Q: What does DD-r2SCAN give for Os on Si's site in α-quartz SiO2 (P3221) (net spin 2 μB at charge +2 and 1 μB at charge +1) (remark: the spin is unsure)?
A: The (2+/+) double donor level above the valence band is 2.29 eV and the (2+/+) double donor level below the conduction band is 8.29 eV.

Task: estimate the G₀W₀@r2SCAN + r2SCAN relaxation energies result for S substituting for N (S_N) in sinoite (disilicon dinitride oxide) (remark: the host's gap may be too narrow; the carriers probably lie mostly on the host's atoms; not converged with the cell's size; not checked against measurements).
Answer: (+/-) transition level above the valence band 5.22 eV

Q: What does G₀W₀@r2SCAN + r2SCAN+rVV10 relaxation energies give for Ca substituting for W (Ca_W) in 2H-tungsten(IV) selenide (remark: not converged with the cell's size; not checked against measurements)?
A: The (0/-) acceptor level above the valence band is 0.29 eV.

Q: What does DFT-r2SCAN give for Al interstitial in a-Sc2O3 (average of the lowest-energy sites of the cells) (remark: not checked against measurements; a learned potential made the glass; charge or spin leaves the guest in some cells; a charge between them is left out, as it didn't stay on the guest)?
A: The (3+/+) transition level above the valence band is 3.69 eV.